| compound | symmetry | system | functional | remark | result |
|---|---|---|---|---|---|
| ordered Ga₀.₅Al₀.₅As | Cm | - | SevenNet-l3i5+D3(BJ) (machine-learned potential) | - | relative energy vs. Cm ordering -1.440 meV atom⁻¹ |
| ordered Ge₂.₅Si₀.₅N₄ | Pm | +2.25% uniaxial strain along [010] | PBE | - | mean atomic volume 12.5 Å3/atom |
| YbReMnSb2 | P3m1 | -0.75% uniaxial strain along [0001] | PBE | 4f moments left out | electronic DOS in a window of about ±0.2 eV centered on the Fermi energy 0.514 states/eV per atom; spin polarization P close to the Fermi level 47.48 %; highest spin magnetic moment among all atomic sites 2.648 Bohr magnetons; strain-induced change in total energy 0.269 meV atom⁻¹; σ (uniaxial, tension positive) -0.309 GPa |
| HfSi₂O₆ | C222 | - | PBE | - | distance from silicon to the furthest atom in its first coordination sphere 1.631 Å |